formula	space group	method	remark	near-Fermi-level density of states (DOS, window half-width ≈ 0.2 eV) [states/eV per atom]
LuGeTeO6	No. 149	SOGGA11	doubtful: the average over energy may be far from the value at the Fermi level itself, and can even change the other way	0.522